Simulation summary

| Formula | Symmetry | System | Theory | Remark | Total spin magnetic moment of the cell [μ_B] | max. atomic spin moment ms [μ_B] |
|---|---|---|---|---|---|---|
| trigonal Hf2 S3 Se1 | P3m1 | Nb on the Hf site (NbHf) (next to 6 S), 1-in-8 doping, with -1.5% equibiaxial strain parallel to (0001) | hybrid DFT (HSE06) | doubtful | 0.498 | 0.281 |
| dolomite CaMgC2O6 | R-3 | neutral Mg vacancy, 40-atom cell | DFT (LDA) | - | 2 | 0.150 |
| Lu4S5O | C2 | As substituting for S (site 3 of 3), 20% As | PBEsol+D3(BJ) | - | 0.938 | 0.519 |
| RbNiCl3 | P63/mmc | neutral Ni vacancy, 30-atom cell | DFT (PBEsol) | - | 7.998 | 1.299 |
| indium mononitride (InN) | - | C on the N site (CN), doped with 5.56% carbon | DFT (r2SCAN) | doubtful: the moment doesn't fit the electron count, so bands are partly filled on this k-mesh | 0.868 | 0.179 |
| monoclinic lithium tantalum oxide (Li5TaO5) | C2/m | W on the Ta site (WTa), site fraction 1/6 | DFT (r2SCAN) | - | 1 | 0.386 |
| CdZn2O3 | P63mc | P substituting for O (next to 3 Cd and 1 Zn), 1 in 18 | DFT (PBE) | - | 1.001 | 0.280 |
| monoclinic Ge1 N2 O1 Si1 | P21 | S on the N site (SN) (next to 2 Ge and 1 Si), doped with 12.5% sulfur | DFT (PBEsol) | - | 1 | 0.150 |